Computed values

crystal	symmetry	case	method	remark	surface energy γ [J/m²]
PbSm₂ZrO₇	#91	(100)-oriented surface	DFT-r2SCAN	may be polar	1.31
HfNi2Si2	I4/mmm	(104) surface, no spin	DFT-r2SCAN	-	1.97